[PBEsol] CeBC (I4mm): formation energy from the elements = 0.15 eV atom⁻¹
[MACE-MPA-0 (machine-learned potential)] trigonal LaLuO₃ (P3m1) (remark: doubtful: the cell is unstable against strain in DFT): elastic stiffness coefficient c11 = 169.3 GPa, elastic stiffness coefficient c12 = 150.2 GPa, elastic stiffness coefficient c13 = 74.77 GPa, elastic stiffness coefficient c33 = 147.1 GPa, elastic stiffness coefficient c44 = 49.59 GPa